First-principles data

When a Mo interstitial (Mo$_{\mathrm{i}}$) in monoclinic hafnium oxide (charge +1, spin 1/2, about C1 symmetry, nucleus: Hf with 7 O at 2.04 to 2.26 Å, 4.93 Å from the atom with the most spin) is calculated with hybrid DFT (HSE06) (remark: hardly checked against measurements for such a metal; the isotropic part lacks core polarization), the principal ¹⁷⁷Hf hyperfine value (smallest in size) is 13.4 MHz, the principal ¹⁷⁷Hf hyperfine value (middle in size) is 13.5 MHz and the principal ¹⁷⁷Hf hyperfine value (largest in size) is 16.1 MHz.
When interstitial O next to interstitial O in HfZrO4 (Pc) (polar orthorhombic phase, Hf and Zr in alternate (001) planes, charge -1, spin 1/2, about C1 symmetry, nucleus: Hf with 7 O at 2.06 to 2.24 Å, 2.06 Å from the atom with the most spin) is calculated with hybrid DFT (HSE06) (remark: this charge is never the stable one; the isotropic part lacks core polarization), the principal ¹⁷⁷Hf hyperfine value (smallest in size) is -11.7 MHz, the principal ¹⁷⁷Hf hyperfine value (middle in size) is -11.8 MHz and the principal ¹⁷⁷Hf hyperfine value (largest in size) is -13.1 MHz.